Simulation summary

compound, space group, functional, mean bond length between the Ir site and its 6 nearest neighbours [angstrom]
IrRuNiSi3, "Pm, monoclinic", GGA-PBEsol, 2.483
Nb4Ni3Ir5, "Pm, monoclinic", r²SCAN, 2.544
VIrSe4, C2/m, rev-vdW-DF2, 2.514
MnIrO4, P21, rVV10, 2.030